DFT results

Cs4MnAs2S8 in P-1, (010) surface, ending in Cs over S, from the bulk band edges / r2SCAN+rVV10 / ionization potential 4.1 eV
Ca4S3 (calcium sulfide) in R-3m, rhombohedral / r2SCAN+rVV10 / nearest neighbours (Ca–S) 2.82 Å
Mg-Zr-Ir-In compound MgZrIrIn in F-43m, cubic, hydrogen at an interstitial site (H_i) / r2SCAN with HSE06 band edges / transition level above valence band (+1/0) 1.09 eV / transition level below conduction band (+1/0) 0.01 eV
Ba2NbWO6 (barium niobium tungsten oxide) in Fm-3m, cubic, neutral vacant oxygen site (Va_O), O-rich / r2SCAN+U / change of net moment 0.0 μB